r²SCAN gives Sb substituting for Sn (next to 4 Sn) in SiSn [R3m] (1 in 16) (remark: doubtful: it includes the strain energy of another functional's geometry) a ΔE_sub of 0.22 eV.
As measured, SrTiO3 (Pm-3m) has a = 3.905 Å (cubic perovskite, above 105 K). GGA-PBEsol predicts that tausonite (STO) has a cell length a of 3.896 Å.
GGA-PBEsol gives α-Sr2VO4 a magnetic moment per atom of 0.12 Bohr magnetons per atom.
GGA-PBE gives Ga4AlAs5 (gallium aluminum arsenide) [R3m, No. 160] a cell length a of 4.063 Å and a unit-cell edge length c of 49.73 Å.
GGA-PBEsol gives the (0 1 0) surface of W-Mo compound W2Mo3 [Fmmm, No. 69] (8.9 Å slab) a mean nearest-neighbour (NN) spacing of 2.652 Å, a z_max − z_min of the slab's atomic positions of 6.539 Å and a separation of the closest pair of atoms of 2.636 Å.
WC gives a neutral Ga-on-Al antisite (4-fold site) in InGaAl2O6 [Cm] (30-atom cell, from the pure elements) (remark: doubtful: it includes the strain energy of another functional's geometry) a formation energy E_f of 2.63 eV.
GGA-PBE gives a tin-for-antimony substitution (Sn_Sb) in In2 P1 Sb1 [R3m, No. 160] (1-in-7 replacement) a D(E) averaged from about 0.4 eV below to about 0.4 eV above E_F of 0.134 states/eV per atom.
PET-OMat-S (machine-learned potential) gives the (1 0 0) surface of Fe-Co-Ni compound FeCoNi [I4mm, No. 107] (6.1 Å slab) an E_surf of 2.42 J/m^2.
HSE06@PBE predicts that a sheet of SnGeSe2 [P21/m] (2 layers) has a conduction band minimum below the vacuum level of 3.84 eV.
WC predicts that the Al1 Ga1 N1 P1(11-20) surface [R3m, No. 160] (7.1 Å slab) has a calculated E_g (direct) of 0.932 eV.
PET-OMAD-S (machine-learned potential) predicts that the (0001) surface of MoGaSi (molybdenum gallium silicide) [P3_212, No. 153] (6.6 Å slab) has an E_surf of 2.17 J/m^2.
vdW-DF-cx gives TaVN2 (tantalum vanadium nitride) [P-6, No. 174] (remark: doubtful) a D(E) averaged from about 0.4 eV below to about 0.4 eV above E_F of 0.251 states/eV per atom.
GGA-PBE predicts that a neutral arsenic vacancy defect (Vac_As) (next to 1 Ga and 3 In) in As1 Ga1 In1 Sb1 [P3m1, No. 156] (periodic cell with 32 atoms) (remark: doubtful: the moment doesn't fit the electron count, so bands are partly filled on this k-mesh) has a calculated energy separation between the highest filled and lowest empty states of 0.000 eV.
PBE+D3(BJ) gives ZrVS4 (zirconium vanadium sulfide) [P2/m, No. 10] an atomic volume of 18.8 Å^3/atom.
PBE+D3(BJ) predicts that an arsenic-for-sulfur substitution (As_S) in tungsten disulfide [P6_3/mmc, No. 194] (6.25% As doping) has a cell length a of 3.170 Å, a unit-cell edge length c of 12.00 Å, a mean dopant–neighbour distance over the 3 closest atoms of 2.533 Å and a change in average atomic volume of -0.067 %.
MACE-MPA-0+D3(BJ) (machine-learned potential) predicts that ScGaO3 (scandium gallium oxide) [R3c, No. 161] has an E_form of -2.89 eV atom⁻¹.